Calculations on Sr2CuOsO6 (#87) with r2SCAN+U yield a field gradient Vzz (Sr) of -3.44 ×10²¹ V/m², a field gradient's asymmetry (Sr) of 0.00, a quadrupole coupling size (Sr) of 25.4 MHz, a highest NQR line (Sr) of 4.23 MHz, a field gradient Vzz (Cu) of -17.3 ×10²¹ V/m² and a field gradient's asymmetry (Cu) of 0.00. Calculations on Cr5Te2Se6 (C2/m) with r2SCAN yield a field gradient Vzz (Te) of -9.32 ×10²¹ V/m² and a field gradient's asymmetry (Te) of 0.83. Calculations on Ac3RuO6(BO3) (P63) with r2SCAN yield a field gradient Vzz (B) of 2.64 ×10²¹ V/m², a field gradient's asymmetry (B) of 0.02, a quadrupole coupling size (B) of 2.60 MHz and a highest NQR line (B) of 1.30 MHz. With r2SCAN, we obtain for HoPtGe (Pnma) a field gradient Vzz (Ge) of 6.85 ×10²¹ V/m², a field gradient's asymmetry (Ge) of 0.13, a quadrupole coupling size (Ge) of 32.5 MHz and a highest NQR line (Ge) of 5.40 MHz. Calculations on MnRh6Pd (#123) with r2SCAN yield a field gradient Vzz (Mn) of -0.27 ×10²¹ V/m², a field gradient's asymmetry (Mn) of 0.00, a quadrupole coupling size (Mn) of 2.16 MHz, a highest NQR line (Mn) of 0.648 MHz, a field gradient Vzz (Pd) of -2.05 ×10²¹ V/m² and a field gradient's asymmetry (Pd) of 0.00. Calculations on C4H4CdCl2N6 (#15) with r2SCAN+rVV10 yield a field gradient Vzz (Cd) of -1.38 ×10²¹ V/m² and a field gradient's asymmetry (Cd) of 0.48. Calculations on LaPdCuSi2 (#119) with r2SCAN yield a field gradient Vzz (La) of 1.40 ×10²¹ V/m², a field gradient's asymmetry (La) of 0.00, a quadrupole coupling size (La) of 6.96 MHz, a highest NQR line (La) of 1.49 MHz, a field gradient Vzz (Pd) of -0.65 ×10²¹ V/m² and a field gradient's asymmetry (Pd) of 0.00. Calculations on Rb2MnSe2S (#2) with r2SCAN+rVV10 yield a field gradient Vzz (Mn) of -2.01 ×10²¹ V/m², a field gradient's asymmetry (Mn) of 0.28, a quadrupole coupling size (Mn) of 16.0 MHz, a highest NQR line (Mn) of 4.74 MHz, a field gradient Vzz (S) of -5.24 ×10²¹ V/m² and a field gradient's asymmetry (S) of 0.38. With r2SCAN, we obtain for Pb2UTeO8 (P21/c) a field gradient Vzz (Pb) of -25.3 ×10²¹ V/m², a field gradient's asymmetry (Pb) of 0.82, a field gradient Vzz (U) of 74.9 ×10²¹ V/m², a field gradient's asymmetry (U) of 0.09, a field gradient Vzz (Te) of -10.3 ×10²¹ V/m² and a field gradient's asymmetry (Te) of 0.35. Calculations on YMnGe (#129) with r2SCAN yield a field gradient Vzz (Y) of 0.82 ×10²¹ V/m², a field gradient's asymmetry (Y) of 0.00, a field gradient Vzz (Mn) of 0.40 ×10²¹ V/m², a field gradient's asymmetry (Mn) of 0.00, a quadrupole coupling size (Mn) of 3.18 MHz and a highest NQR line (Mn) of 0.953 MHz. With r2SCAN, we obtain for La4AcN5 (#71) a field gradient Vzz (Ac) of 16.8 ×10²¹ V/m² and a field gradient's asymmetry (Ac) of 0.68. Calculations on ZnMnSe2 (#156) with r2SCAN yield a field gradient Vzz (Zn) of 0.092 ×10²¹ V/m², a field gradient's asymmetry (Zn) of 0.52, a quadrupole coupling size (Zn) of 0.272 MHz, a highest NQR line (Zn) of 0.078 MHz, a field gradient Vzz (Mn) of -0.31 ×10²¹ V/m² and a field gradient's asymmetry (Mn) of 0.69.